DFT results

## interstitial H near the Al2O3/InP(001) interface, the InP being In-terminated, 6.1 Å into the InP from interface 2, the lower cation-terminated (001) face of InP against Al2O3, bonded to 1 P at charge +1, bonded to 1 In at charge -1
HISS results
remark: one site in one model; one charge is only metastable; the same calculation in HSE06 missed its lab check
thermodynamic charge-state transition energy (+1/0) from the valence band top of InP: 1.79 eV

## amorphous In-Ga oxide (In:Ga = 1:5), Ga atom (bonded to 4 O at 1.84 to 1.90 Å) (the lower in coupling of 2 such), defect-free, quenched sample 5
r2SCAN results
remark: such values missed their lab check; a learned potential made the glass
C_Q(⁷¹Ga): -17.1 MHz
quadrupolar asymmetry: 0.48

## Pmc21 MgZnO2 doped with 1.3×10^21 cm^-3 Ta on Mg sites (6.25% substitution), ordered alloy, periodic array of neutral dopants, at the undoped r2SCAN lattice, site symmetry 1, no spin-orbit coupling
HSE06 on r2SCAN geometries results
remark: not checked against measurements
computed E_C − E_V of the undoped host: 3.844 eV

## gaseous Cu(thd)2, name: bis(2,2,6,6-tetramethyl-3,5-heptanedionato)copper
PBE0-D3(BJ)//ωB97X-D3(BJ) results
remark: not checked against measurements; a ground state's spin is unsure
adiabatic ionisation potential (AIP): 7.47 eV